First-principles data

Crystal & System & Theory & Remark & Harmonic wavenumber [cm-1] & Harmonic wavenumber with D in place of H [cm-1] \\
\hline
low-cristobalite SiO$_2$(101) (single-silanol coverage: 4.9 nm⁻²) & band of the Si-O stretch of O bonded to Hf and Si (mixed with the Hf-O stretch of O bonded to Hf and Si; one mode per cell) at the reacting site before the step O-HfCl3* + H → O-HfCl2* + HCl (earlier: HfCl4 binds at O-H and loses Cl as HCl), lateral cell size 1.6 nm² & r2SCAN+rVV10 & such values missed their lab check in r2SCAN+rVV10 & 1029 & 1031 \\